Simulation summary

formula & symmetry & system & theory & remark & result \\
\hline
La2WO6 & Pmn21 & C on O's site, site 4b at 0.24 0.8 0.23 & r²SCAN with HSE06 band edges & - & number of unpaired electrons in the +4 charge state 0.00; number of unpaired electrons in the +2 charge state 0.00; number of unpaired electrons in the +1 charge state 1; number of unpaired electrons in the 0 charge state 0.00; number of unpaired electrons in the -2 charge state 0.00 \\
BiCdS2Br & C2/m & N on S's site, site 4i at 0.08 0 0.76 & r²SCAN with HSE06 band edges & further charges may be stable & number of unpaired electrons in the 0 charge state 1; number of unpaired electrons in the -1 charge state 0.00 \\
MoSeS & No. 187 & Mn on the Mo site (MnMo), Wyckoff 1d, x = 1/3, y = 2/3, z = 0.5 & r²SCAN+rVV10 with HSE06 band edges & - & number of unpaired electrons in the +1 charge state 0.00; number of unpaired electrons in the 0 charge state 1 \\
2H-CuInO2 & P63/mmc & interstitial In & r²SCAN with HSE06 band edges & further charges may be stable & number of unpaired electrons in the +2 charge state 1; number of unpaired electrons in the +1 charge state 0.00 \\
PdSe₂ & No. 14 & I on the Se site (ISe) & r²SCAN+rVV10 with HSE06 band edges & - & number of unpaired electrons in the +1 charge state 0.00; number of unpaired electrons in the 0 charge state 1; number of unpaired electrons in the -1 charge state 0.00 \\
SrGa₂Ge₂O₈ & No. 14 & N on the O site (NO), 4e Wyckoff site, (x, y, z) = (0.26, 0.63, 0.0) & r²SCAN with HSE06 band edges & - & number of unpaired electrons in the +3 charge state 0.00; number of unpaired electrons in the +2 charge state 1; number of unpaired electrons in the +1 charge state 2; number of unpaired electrons in the 0 charge state 1; number of unpaired electrons in the -1 charge state 0.00 \\
Bi₂CuSbO₆ & No. 14 & Si on the Sb site (SiSb) & r²SCAN with HSE06 band edges & further charges may be stable & number of unpaired electrons in the 0 charge state 1; number of unpaired electrons in the -1 charge state 0.00 \\
LiNb₆Cl₁₉ & No. 51 & O on the Cl site (OCl), 4j site at (0.05, 0.5, 0.34) & r²SCAN+rVV10 with HSE06 band edges & - & number of unpaired electrons in the +1 charge state 0.00; number of unpaired electrons in the 0 charge state 1; number of unpaired electrons in the -1 charge state 0.00 \\